Computed values

Within PBE0-D3(BJ)/SMD//B3LYP-D4, HF attack on Si(OH)3-OB(OH)3⁻, a cluster representing borosilicate glass, with Si–O bond breaking in aqueous medium (3 further explicit waters, etchant at 1 mol/L, associative path) (remark: this method missed its lab check) is found to have a Gibbs free energy barrier at 25 °C (largest rise from the reactants or any preceding minimum) of 63.6 kJ mol⁻¹ and a log10 of the Eyring rate constant per bond (s⁻¹) at 25 °C and 1 M etchant of 1.6.